First-principles data

Crystal & Case & Theory & Remark & Chain tilt angle from the surface normal [degrees] \\
\hline
bare Co(0001) & ordered monolayer of the phosphonic acid C4H11O3P (R-PO(OH)2 → RPO3* + H2, R = butyl), 4.76 molecules per nm², 1 per cell & rev-vdW-DF2 & this kind of calculation missed its lab check; such tilts were far too large & 41 \\
(110) face of bare tungsten & ordered monolayer of the phosphonic acid C12H27O3P (R-PO(OH)2 → RPO3* + H2, R = dodecyl), 3.54 × 10¹⁴ molecules/cm², 1 per cell & rev-vdW-DF2 & this kind of calculation missed its lab check; such tilts were far too large & 51 \\
bare α-Al$_{2}$O$_{3}$(0001) slab & ordered monolayer of the thiol C8H18S (R-SH → RS* + H*, R = octyl, H* on a surface anion), 5.11 × 10¹⁴ molecules/cm², 1 per cell & rev-vdW-DF2 & this kind of calculation missed its lab check; such tilts were far too large & 30 \\
bare Cu(111) & ordered monolayer of the thiol C8H18S (R-SH → RS* + ½ H2, R = octyl), 4.55 molecules per nm², 1 per cell & rev-vdW-DF2 & this kind of calculation missed its lab check; without the metal adatoms that real thiolates bind; such tilts were far too large & 37 \\
(0001) face of bare ruthenium & ordered monolayer of the phosphonic acid C11H25O3P (R-PO(OH)2 → RPO3H* + ½ H2, R = undecyl), 3.97 × 10¹⁴ molecules/cm², 1 per cell & rev-vdW-DF2 & this kind of calculation missed its lab check; such tilts were far too large & 46 \\
bare monoclinic HfO2(-111) & ordered monolayer of the carboxylic acid C9H18O2 (R-COOH → RCOO* + H*, R = octyl, H* on a surface anion), 2.29 molecules per nm², 1 per cell & rev-vdW-DF2 & this kind of calculation missed its lab check; such tilts were far too large & 79 \\
uncoated TiN(100) substrate & ordered monolayer of the amine C12H27N (R-NH2 → RNH2*, R = dodecyl), 3.74 × 10¹⁴ molecules/cm², 1 per cell & rev-vdW-DF2 & this kind of calculation missed its lab check; such tilts were far too large & 54 \\
uncoated Cu$_{2}$O(111) substrate & ordered monolayer of the thiol C6H5F9S (R-SH → RS* + H*, R = 1H,1H,2H,2H-perfluorohexyl, H* on a surface anion), 3.23 × 10¹⁴ molecules/cm², 1 per cell & rev-vdW-DF2 & this kind of calculation missed its lab check; such tilts were far too large; a non-stoichiometric surface may be more stable; includes a rearrangement of the surface & 43 \\
clean monoclinic ZrO$_{2}$($\bar{1}$11) & ordered monolayer of the carboxylic acid C19H38O2 (R-COOH → RCOO* + H*, R = octadecyl, H* on a surface anion), 2.25 × 10¹⁴ molecules/cm², 1 per cell & rev-vdW-DF2 & this kind of calculation missed its lab check; such tilts were far too large & 67 \\